Simulation summary

Formula & Space group & System & Method & Remark & Result & experiment \\
\hline
SnGeSi2O8 & Cmmm & - & PBEsol & - & calculated energy gap 2.5 eV & - \\
Ag$_{3}$AuCu$_{2}$Sn$_{2}$ & Amm2, orthorhombic & -2.25% biaxial strain in the (001) plane & PBE & - & cell volume per atom 18 Å³ per atom & - \\
CoAl$_{3}$ & R$\bar{3}$m, rhombohedral & - & PBE & without LO-TO splitting & maximum zone-center phonon frequency (no LO-TO splitting) 366 cm⁻¹ & - \\
Cs$_{4}$HfSnCl$_{12}$ & R$\bar{3}$m, rhombohedral & -3% biaxial strain in the (10-10) plane & PBEsol & - & lattice strain perpendicular to the (10$\bar{1}$0) planes 2.405 % & - \\
InGaSe2 & R3m & - & PBE+D3(BJ) & - & cell volume per atom 27 Å³ per atom & - \\
Sr2Ca2As2O & Cmm2 & +1% biaxial strain in the (100) plane & PBE0@PBE & - & calculated smallest valence-to-conduction band gap at the same k-point 2.852 eV & - \\
Ba$_{3}$CaSb$_{2}$O & P4/mmm, tetragonal & - & PBE & doubtful & D(E) averaged from about 0.2 eV below to about 0.2 eV above E$_{F}$ 0.161 states/eV per atom & - \\
In2GaAlN4 & I-4 & +3% biaxial strain in the (001) plane, other dimensions held & PBEsol & - & strain-induced change in total energy 24.05 meV/atom; average of the two in-plane principal stresses (tension taken as positive) 9.486 GPa & - \\
Fe$_{9}$PtNi$_{2}$ & P4/mmm, tetragonal & - & PBE & - & magnetic moment per atom 2.1 Bohr magnetons per atom & - \\
Rb$_{2}$N$_{2}$O$_{3}$Se$_{2}$S & Pm, monoclinic & +1.6% biaxial strain in the (001) plane, other dimensions held & HSE06@PBE & - & calculated energy gap 2.0 eV & - \\
TiRuAgAl & F$\bar{4}$3m, cubic & - & r2SCAN+rVV10 & - & D(E) averaged from about 0.2 eV below to about 0.2 eV above E$_{F}$ 0.679 states/eV per atom; ⟨v$_{F}$⟩ 4.030 10⁵ m/s & - \\
α-titanium & P6$_{3}$/mmc, hexagonal & +2.25% uniaxial strain along [0001] & LDA & - & lowest ω$_{opt}$(Γ) (< 0 if imaginary) 97.87 cm⁻¹ & - \\
SnSi$_{2}$CGe$_{2}$ & Imm2, orthorhombic & +2.4% biaxial strain in the (100) plane & PBE & - & lattice constant a 3.804 Å; length of lattice vector b 11.60 Å; unit-cell edge length c 5.556 Å; theoretical density 4.501 g/cc; avg. NN distance r$_{NN}$ 2.158 Å; shortest Sn–neighbor distance in the first coordination shell 2.318 Å & - \\
CSi$_{3}$ & P3m1, trigonal & - & PET-MAD-S 1.6 (machine-learned potential) & - & cell volume per atom 15 Å³ per atom & - \\
Li$_{2}$MgSb$_{2}$O$_{7}$ & I4/mmm, tetragonal & - & SevenNet-l3i5+D3(BJ) (machine-learned potential) & - & cell volume per atom 11 Å³ per atom & - \\
CoPd & R$\bar{3}$m, rhombohedral & +2% uniaxial strain along [0001], other dimensions held & PBE & - & D(E) averaged from about 0.2 eV below to about 0.2 eV above E$_{F}$ 1.091 states/eV per atom; ⟨v$_{F}$⟩ 3.594 10⁵ m/s; spin polarization ratio near the Fermi energy -73.10 %; largest on-site spin moment 1.983 Bohr magnetons & unstrained CoPd (phase not stated): ordered moment = 1.97 μB (for Co, neutron diffraction) \\
TiVMnRu & P4mm & - & PBEsol & - & formation energy per atom -0.5 eV/atom & - \\
GdRhAl & Pnma, orthorhombic & - & PBE+U & - & formation energy per atom -0.8 eV/atom & - \\
magnesium monoxide & P6$_{3}$mc, hexagonal & - & r2SCAN & - & hole effective mass m$_{h}$* harmonically averaged over directions 1.143 m_0 & - \\
WMo$_{2}$S$_{4}$TeSe & - & sheet, -1.5% biaxial strain in its plane & PBEsol & - & avg. NN distance r$_{NN}$ 2.427 Å; thickness excluding van der Waals radii 3.740 Å; shortest Mo–neighbor distance in the first coordination shell 2.368 Å; longest Mo–X distance (X = first-shell neighbor) 2.699 Å & - \\
marcasite-type nickel diantimonide & - & -1.5% biaxial strain in the (010) plane, other dimensions held & PET-MAD-S 1.6 (machine-learned potential) & - & strain-induced change in total energy 6.111 meV/atom; average of the two in-plane principal stresses (tension taken as positive) -3.173 GPa & - \\
SnTiC$_{2}$ & R$\bar{3}$m, rhombohedral & -3.6% biaxial strain in the (0001) plane, other dimensions held & PW91 & - & D(E) averaged from about 0.2 eV below to about 0.2 eV above E$_{F}$ 0.207 states/eV per atom; ⟨v$_{F}$⟩ 5.357 10⁵ m/s & - \\
ordered In$_{0.5}$Ga$_{0.5}$AlO$_{3}$ & Cm, monoclinic & -3% biaxial strain in the (010) plane, other dimensions held & PBEsol & - & lowest ω$_{opt}$(Γ) (< 0 if imaginary) 95.09 cm⁻¹ & - \\
AuAgPb$_{3}$ & C2, monoclinic & -3% uniaxial strain along [001] & LDA & - & D(E) averaged from about 0.2 eV below to about 0.2 eV above E$_{F}$ 0.423 states/eV per atom & - \\
RuGa & Pnma, orthorhombic & on the lattice of AuGa & r2SCAN+rVV10 & - & D(E) averaged from about 0.2 eV below to about 0.2 eV above E$_{F}$ 1.267 states/eV per atom & - \\
ordered Hf$_{0.5}$Zr$_{0.5}$O$_{2}$ & Cmmm, orthorhombic & - & PBEsol & - & calculated smallest valence-to-conduction band gap at the same k-point 3.593 eV & - \\
ordered W$_{0.5}$Mo$_{0.5}$S$_{2}$ & Pm, monoclinic & +0.5% biaxial strain in the (001) plane & GFN1-xTB (tight binding) & - & hole effective mass m$_{h}$* harmonically averaged over directions 0.745 m_0; strain-induced change in total energy 0.577 meV/atom; average of the two in-plane principal stresses (tension taken as positive) 1.056 GPa & - \\
LaSc & P4/mmm, tetragonal & +1% biaxial strain in the (001) plane & PBEsol & without LO-TO splitting & maximum zone-center phonon frequency (no LO-TO splitting) 167 cm⁻¹ & - \\
Hf3V3Al6C10 & P-3m1 & -0.75% biaxial strain in the (0001) plane & PBEsol & - & cell volume per atom 11 Å³ per atom & - \\
yttrium tantalum selenide (YTaSe4) & P-6m2, No. 187 & - & LDA & doubtful: it includes the strain energy of another functional's geometry & formation energy per atom -0.9 eV/atom & - \\
FeYAsS & P4/nmm & spins ferromagnetic & HSE06 & - & largest on-site spin moment 2.807 Bohr magnetons & - \\
Ba$_{2}$TiPbO$_{6}$ & P4/mmm, tetragonal & - & PW91 & - & hole effective mass m$_{h}$* harmonically averaged over directions 1.284 m_0 & - \\